Computed values

We ran HSE06 on O_i⁰ in orthorhombic Ba3CaTe4 in Cmmm (32-atom supercell, elemental reference states) (remark: doubtful: it includes the strain energy of another functional's geometry) and found that its defect formation enthalpy ΔH_f is -1.14 eV. We ran HSE06 on the (11-20) surface of Hf2AlC MAX phase in P63/mmc (8.1 Å film) and found that its work function Φ is 3.14 eV.